Simulation summary

* Si–O bond cleavage by aqueous HF2⁻ in the low-k organosilicate cluster model Si(CH3)(OH)2-OSiH3, plus 4 explicit H2O, etchant conc. 1 M, proceeding associatively on a path other than the lowest found: r2SCAN-D4/SMD//B3LYP-D4 (remark: this method missed its lab check) effective activation Gibbs energy at 25 °C (maximum rise above the lowest preceding minimum, reactants included) 49.8 kJ/mol
* aqueous cleavage of the Si-O bond of SiF-O at a bridgehead of the cage Si(OSiH2O)3SiH (a cluster model of SiO2) by HF2⁻, 3 added explicit waters, c(etchant) = 1 mol/L, along the associative path: ωB97M-V/SMD//B3LYP-D4 (remark: this method missed its lab check) effective activation Gibbs energy at 25 °C (maximum rise above the lowest preceding minimum, reactants included) 42.2 kJ/mol, base-10 logarithm of the per-bond Eyring rate in s⁻¹ at 25 °C and an etchant concentration of 1 mol L⁻¹ 5.4, log_10 of the per-bond second-order Eyring rate constant (M⁻¹ s⁻¹) at 25 °C in the dilute limit 5.4
* neutral In–P bond hydrolysis in In(OH)2(H2O)–PH2 (InP cluster model) in water, pure-water hydrolysis, 4 explicit water molecules added: ωB97M-V/C-PCM//B3LYP-D4 (remark: this method missed its lab check; the metal has fewer neighbors than in many solids, so may react far more easily than its film; the metal may hold too few waters; ωB97M-V's barriers on metals are below measured ones) effective activation Gibbs energy at 25 °C (maximum rise above the lowest preceding minimum, reactants included) 109.1 kJ/mol, common logarithm of the transition-state theory (TST) rate per bond per second in pure water at 25 °C -6.3
* the aqueous cleavage of the B-N bond of B(NH2)(OH)-NHB(NH2)2 (a cluster model of boron nitride) by water (helped by H3PO4), 3 further explicit waters, etchant at 1 mol/L, an alternative to the lowest path found, associative path: ωB97M-V/SMD//B3LYP-D4 (remark: this method missed its lab check) effective activation Gibbs energy at 25 °C (maximum rise above the lowest preceding minimum, reactants included) 48.1 kJ/mol